Simulation summary

According to DFT-LDA, Sb incorporated on the B sublattice in BMg3N3 (P4/mmm, no. 123) (1 in every 8 substituted) (remark: doubtful: the moment doesn't fit the electron count, so bands are partly filled on this k-mesh) has a total spin moment ms of the cell of 0.842 Bohr magnetons and a highest spin magnetic moment among all atomic sites of 0.142 Bohr magnetons.
At the SevenNet-0 (machine-learned potential) level, a neutral N vacancy (site 1 of 4) in In2GaAl3N6 (R3) (48-atom cell, from the pure elements) shows a formation energy E_f of 3.82 eV.
At the HSE level, As incorporated on the Te sublattice in Ag2In2S3Te (C2, no. 5) (dopant: As, 12.5%) shows a lattice parameter a of 13.03 Å, a length of lattice vector b of 6.006 Å, a lattice parameter c of 6.112 Å, an average of the 4 shortest interatomic distances from the doping site of 2.628 Å and an atomic volume change ΔΩ/Ω0 of -0.664 %.
According to GGA-PBEsol, Cd incorporated on the Sn sublattice (next to 6 In and 6 Sn) in In7Sn5 (Pmm2, no. 25) (1 in every 15 substituted) has an average of the 12 shortest interatomic distances from the doping site of 3.297 Å and an atomic volume change ΔΩ/Ω0 of -0.357 %.
At the r²SCAN level, Ba4Cu4SSe4Te (P-1, no. 2) shows an electron effective mass m* of 0.30 mₑ.
According to DFT-LDA, the (100) ClLaSe surface (Pnma, no. 62) (18.8 Å thin film) (remark: doubtful: it includes the strain energy of another functional's geometry) has a surface energy γ of 0.90 J/m².
According to GGA-PBEsol, Cl incorporated on the S sublattice (site 1 of 6) in LaS6Yb3 (P21/m, no. 11) (1 in every 24 substituted) has a DOS near EF (about ±0.4 eV) of 3.708 states/eV per atom.
According to MACE-MPA-0 (machine-learned potential), a neutral As self-interstitial in AsCa2Cu2Sb (P-6m2, no. 187) (24-atom supercell, referenced to the pure elements) has a formation energy E_f of 1.26 eV.